Calculations on VZr2Se2S4 (C2/m) with r2SCAN+D3(BJ) (remark: doubtful: the cell and its end members may not have kept one structure) yield an E_mix (ref. VZr₂S₆ and VZr₂Se₆, both P3̄1m) of -0.199 meV/atom. Calculations on VZr₂Se₅S (Cm) with DFT (r2SCAN) (remark: doubtful: it includes the strain energy of another functional's geometry) yield an E_mix (ref. VZr₂S₆ and VZr₂Se₆, both P3̄1m) of -0.151 meV/atom.